First-principles data

TiSi2 in Fddd, Al_{Ti}, a < b < c axis setting / r²SCAN (remark: not checked against measurements) / E_f − E_f,min for Al sites, Ti-rich limit bounded by zero native defect formation energy: 3.55 eV / E_f − E_f,min for Al sites, Si-rich limit bounded by zero native defect formation energy: 0.00 eV / defect formation energy relative to the lowest-energy Al site, with chemical potentials halfway between their extremes: 0.81 eV
NiSi2 in Fm-3m, Al_{i} / r²SCAN (remark: not checked against measurements; the real crystal may never be dilute in its defects) / E_f − E_f,min for Al sites, Ni-rich limit bounded by zero native defect formation energy: 4.77 eV / E_f − E_f,min for Al sites, Si-rich limit bounded by zero native defect formation energy: 4.02 eV / defect formation energy relative to the lowest-energy Al site, with chemical potentials halfway between their extremes: 4.39 eV
CoSi in P213, Al on Co's site / GGA-PBEsol (remark: not checked against measurements; may not be converged with the cell's size) / E_f − E_f,min for Al sites, Co-rich limit bounded by zero native defect formation energy: 4.11 eV / E_f − E_f,min for Al sites, Si-rich limit bounded by zero native defect formation energy: 0.03 eV / defect formation energy relative to the lowest-energy Al site, with chemical potentials halfway between their extremes: 2.07 eV
NbSi2 in P6222, Al on Si's site / r²SCAN (remark: not checked against measurements) / E_f − E_f,min for Al sites, Nb-rich limit bounded by zero native defect formation energy: 0.00 eV / E_f − E_f,min for Al sites, Si-rich limit bounded by zero native defect formation energy: 1.70 eV / defect formation energy relative to the lowest-energy Al site, with chemical potentials halfway between their extremes: 0.00 eV
ZrSi2 in Cmcm, Al on Si's site, the 4c Si site whose nearest neighbor is Si at 2.39 Å / RPBE (remark: not checked against measurements) / E_f − E_f,min for Al sites, Zr-rich limit bounded by zero native defect formation energy: 0.28 eV / E_f − E_f,min for Al sites, Si-rich limit bounded by zero native defect formation energy: 0.48 eV / defect formation energy relative to the lowest-energy Al site, with chemical potentials halfway between their extremes: 0.28 eV
WSi2 in I4/mmm, Al_{W} / r²SCAN (remark: not checked against measurements) / E_f − E_f,min for Al sites, W-rich limit bounded by zero native defect formation energy: 7.42 eV / E_f − E_f,min for Al sites, Si-rich limit bounded by zero native defect formation energy: 0.00 eV / defect formation energy relative to the lowest-energy Al site, with chemical potentials halfway between their extremes: 3.29 eV
CoSi2 in Fm-3m, Al_{Co} / GGA-PBEsol (remark: not checked against measurements) / E_f − E_f,min for Al sites, Co-rich limit bounded by zero native defect formation energy: 1.64 eV / E_f − E_f,min for Al sites, Si-rich limit bounded by zero native defect formation energy: 0.36 eV / defect formation energy relative to the lowest-energy Al site, with chemical potentials halfway between their extremes: 1.00 eV